formula; space group; case; functional; formation energy [eV]
CdZn2O3; Pm, #6; neutral O vacancy (site 1 of 6), 24-atom cell, μi = μi(pure element); PBEsol; 2.66